formula	symmetry	system	theory	remark	surface energy per unit area [J m-2]
monoclinic Sr17Cu18ZnP18(310) surface	C2	-	r2SCAN	-	0.91
cubic CaMg12Cd3Te16(310) surface	I-43m	-	r2SCAN	-	0.56
tetragonal NaNi4Zn8(101) surface	I4/mmm	treated as non-magnetic	r2SCAN	-	1.41
orthorhombic Cu2SnSeS2(310) surface	Cmc2_1	-	r2SCAN	-	0.34
monoclinic Cs3AcF6(111) surface	P2_1/c	-	r2SCAN	perhaps lowered by a distortion	0.23
tetragonal MgBe8Cd7Ge16P32(103) surface	I-4	-	r2SCAN	may be polar	0.87
orthorhombic Mo2Be3B2(130) surface	Cmmm	-	r2SCAN	-	2.12
Sr7Bi3O2	I4/mmm	(110) surface	r2SCAN	-	0.49
stannite Cu2ZnGeS4(110) surface	I-42m	-	r2SCAN	may be polar	0.62
monoclinic Cs16CaHg7I8Br24(22-1) surface	Cm	-	r2SCAN	-	0.09
hexagonal Ti5Ga4(10-12) surface	P6_3/mcm	-	r2SCAN	-	1.78
monoclinic Ag2HgGeTe2S2(11-1) surface	C2	-	r2SCAN	-	0.22